Calculated properties

Crystal, Case, Method, Remark, Result
B at the bcc Mo Σ13 (431)[-111] symmetric tilt boundary, Γ = 1/1.01 atoms/nm², DFT-r2SCAN, not checked against measurements, "E_seg^FS (interstitial site in bulk Mo → most stable site on either fracture surface, negative = bound) -2.28 eV"
boron at the coincidence-lattice interface between the (001) faces of Mo and TiN, "interfacial solute density of one atom per 0.79 nm², 8:9 surface cells in coincidence at 45°, TiN side strained by -0.7% and -0.7%", DFT-r2SCAN, "not checked against measurements; an idealized interface, with no sites tried inside the TiN", energy to move a solute from an interstitial site in bulk Mo to the Mo fracture surface (negative if bound) -3.36 eV
"N at the Mo/TaN coincidence phase boundary, (110) plane of Mo against the Ta-terminated (0001) plane of WC-type TaN", "interfacial solute density of one atom per 1.05 nm², 15:14 surface cells in coincidence at 0.4°, TaN side strained by 1.4% and -0.7%", DFT-r2SCAN, "not checked against measurements; an idealized interface, with no sites tried inside the TaN; the host has moments that may be an artifact", energy to move a solute from an interstitial site in bulk Mo to the Mo fracture surface (negative if bound) -2.55 eV
N impurity at the coincidence interface of (110)-oriented Mo and (0001)-oriented Ti, "Γ = 1/1.05 atoms/nm², 15:14 interface supercell, twisted by 0.4°, Ti lattice strained 1.4% and -0.6%", DFT-r2SCAN, "not checked against measurements; an idealized interface, with no sites tried inside the Ti; the partner has distorted; the host has moments that may be an artifact", free-surface segregation energy from an interstitial site in bulk Mo (negative if bound) (solute on the Ti fracture surface) -3.61 eV